Computed values

1. Ge (space group #227), Co interstitial at the (111) ISF, q = +1: r2SCAN meta-GGA (remark: not checked against measurements) segregation energy (on the lowest site in the fault, negative if bound) -0.054 eV
2. Hf (space group #194), Co substituting for Hf at the I2 intrinsic stacking fault on (0001): RPBE on r2SCAN geometries (remark: not checked against measurements; a lower structure may be missing) segregation energy (on the site nearest the fault plane, negative if bound) 0.043 eV, segregation energy (on the lowest site near the fault, negative if bound) -0.125 eV
3. GaP (space group #216), O_P at the (111) CTB, rotational twin, charge state +1: r2SCAN (VASP) (remark: not checked against measurements; uncertain by about 0.005 eV from the potential step across the fault) segregation energy (on the site nearest the fault plane, negative if bound, from the side of the polar fault on which the guest's energy is lower) -0.033 eV
4. ScAl3 (space group #221), Ga_Al at the (111) CTB, twinned by reflection: RPBE on rescaled r2SCAN geometries (VASP) (remark: not checked against measurements) segregation energy (on the site nearest the fault plane, negative if bound) -0.028 eV
5. Pt (space group #225), Pd substituting for Pt at the unstable stacking fault for 1/6[11-2] slip on (111): r2SCAN meta-GGA (remark: not checked against measurements) segregation energy (on the site nearest the fault plane, negative if bound) -0.004 eV, segregation energy (on the lowest site near the fault, negative if bound) -0.015 eV, change in the fault energy per 1% of sites (estimated for a dilute random solution) -1.4 mJ/m²
6. one Nb atom filling a single Ni vacancy 1.4 Å beneath the Al-terminated (100) facet of NiAl: RPBE on rescaled rev-vdW-DF2 geometries (remark: the same calculation in rev-vdW-DF2 missed its lab check on pure metals; metastable, as a structure with a displaced host atom lies lower) segregation energy (from the like site 4.3 Å deep, negative if this site is favored) -0.95 eV
7. BP (space group #216), C_B at the (111) CTB, rotational twin, charge state +1: HSE06 on r2SCAN geometries (VASP) (remark: not checked against measurements; uncertain by about 0.005 eV from the potential step across the fault) segregation energy (on the site nearest the fault plane, negative if bound, from the side of the polar fault on which the guest's energy is lower) 0.045 eV, segregation energy (on the lowest site near the fault, negative if bound, from the side of the polar fault on which the guest's energy is lower) 0.012 eV
8. ZnS (space group #216), Zn-site Ag at the (111) ISF, q = -1: r2SCAN meta-GGA (remark: not checked against measurements) segregation energy (on the site nearest the fault plane, negative if bound, from the side of the polar fault on which the guest's energy is lower) 0.006 eV, segregation energy (on the lowest site near the fault, negative if bound, from the side of the polar fault on which the guest's energy is lower) -0.007 eV
9. InP (space group #216), Fe substituting for In at the (110) antiphase boundary, with an in-plane translation away from the ideal structure, q = 0: HSE06 on r2SCAN geometries (remark: not checked against measurements; the reference site may not be converged; the guest's magnetic state differs between sites) segregation energy (on the site nearest the fault plane, negative if bound) -0.112 eV, segregation energy (on the site near the fault that is lowest in r2SCAN, but not in this method, negative if bound) -0.019 eV
10. Au (space group #225), N in an interstitial site at the coherent twin boundary with (111) twin plane: RPBE on rescaled r2SCAN geometries (VASP) (remark: not checked against measurements) segregation energy (on the lowest site in the fault, negative if bound) -0.059 eV
11. Mo in place of one Co atom 1.9 Å below the Co/Si-terminated CoSi2(110) surface, Mo relaxes off the site: RPBE on rescaled rev-vdW-DF2 geometries (remark: the same calculation in rev-vdW-DF2 missed its lab check on pure metals; metastable, as the impurity lies lower away from the site; reference state: metastable, as the impurity lies lower away from the site) segregation energy (from the like site 3.8 Å deep, negative if this site is favored) -0.29 eV
12. one As atom filling a single Zr vacancy 1.1 Å beneath the Si-terminated (021) facet of ZrSi2, cell axes ordered c < a < b, As displaced from the lattice site after relaxation: RPBE on rescaled rev-vdW-DF2 geometries (remark: the same calculation in rev-vdW-DF2 missed its lab check on pure metals; metastable, as a structure with a displaced host atom lies lower; reference state: metastable, as a structure with a displaced host atom lies lower) segregation energy (from the like site 4.6 Å deep, negative if this site is favored) -0.86 eV
13. SiC (space group P63mc), interstitial H at the double Shockley stacking fault (6,2) on (0001), 4H polytype, Zhdanov numbers counted towards the Si face, charge +1: r2SCAN (VASP) (remark: not checked against measurements; a relaxation didn't converge; the roomier sites of the hexagonal layers at the fault's edges weren't tried; uncertain by about 0.01 eV from the potential step across the fault) segregation energy (on the lowest site near the fault's middle, negative if bound, from the side of the polar fault on which the guest's energy is lower) 0.003 eV
14. Ta in place of one Si atom 0.4 Å below the Sc-terminated ScSi(010) surface, axes c < a < b: RPBE on rescaled rev-vdW-DF2 geometries (remark: the same calculation in rev-vdW-DF2 missed its lab check on pure metals; reference state: run without spin, though it may be magnetic) segregation energy (from the like site 5.4 Å deep, negative if this site is favored) -0.23 eV